Simulation summary

gaseous Ta(OEt), name: ethoxotantalum by binary-encounter-Bethe (BEB) theory on G0W0 levels//ωB97X-D3(BJ) (remark: not checked against measurements) → total electron-impact ionization cross section at 50 eV 14.8 Å², total electron-impact ionization cross section at 70 eV 15.0 Å², total electron-impact ionization cross section at 100 eV 14.1 Å², total electron-impact ionization cross section at 200 eV 10.9 Å², total electron-impact ionization cross section at 500 eV 6.31 Å², total electron-impact ionization cross section at 1000 eV 3.81 Å²
Si2Cl6 on PtSi(011) (axes b < a < c), Si termination, precovered with 15.8 Si per nm², 1.58 nm² cell by rev-vdW-DF2 (remark: the search may have missed a lower arrangement of the layer) → net atoms-in-molecules (AIM) charge of the adsorbate -0.09 e, ΔWF on adsorption -0.04 eV, upper end of the adsorbate's harmonic vibrational spectrum 578 1/cm
gas-phase ligand-exchange reaction PtF6 + In(CH3)3 → Pt(CH3)F5 + In(CH3)2F by transition-state theory with Eckart tunneling on ωB97M-V//ωB97X-D3(BJ) (remark: not checked against measurements; in ωB97M-V at 300 °C it's limited by collisions, so only an upper bound; one step's saddle wasn't found in DFT; overstated, as the saddle lies below the reactants; the pair may be trapped as a complex; strong spin-orbit coupling is left out) → common logarithm of the high-pressure limiting rate coefficient in cm³ molecule⁻¹ s⁻¹ at 100 °C -9.7, common logarithm of the high-pressure limiting rate coefficient in cm³ molecule⁻¹ s⁻¹ at 200 °C -9.6, common logarithm of the high-pressure limiting rate coefficient in cm³ molecule⁻¹ s⁻¹ at 300 °C -9.6, common logarithm of the high-pressure limiting rate coefficient in cm³ molecule⁻¹ s⁻¹ at 400 °C -9.5
surface reaction SiH2Cl2(ads) → SiH2Cl(ads) + Cl(ads) on Ni/Si-terminated NiSi(111) initially covered with CO at 8.6 per nm², 1.16 nm² cell by RPBE//rev-vdW-DF2 (remark: the surface itself rearranges; the layer rearranges into a higher form than its reference, and a lower one may exist; the barrier may be too high, as the path starts above the reactants' lowest state) → reverse Ea relative to isolated adsorbed products 3.65 eV